- Ni<sub>5</sub>Zn<sub>4</sub>Si<sub>2</sub> in Immm, #71, slab: large: RPBE (remark: −1.20 eV and −1.57 eV on other faces) adsorption energy of HCOO calculated with the RPBE functional -1.21 eV